First-principles data

Compound; Symmetry; Case; Functional; Spectral reflectance at 589 nm [%]; 589 nm refractive index; k (589 nm); 193 nm refractive index; k (193 nm)
Ge3Si3C2; Pmm2; -1.2% uniaxial strain along [001]; GGA-PBEsol; 37.12; 4.050; 0.511; 1.319; 2.849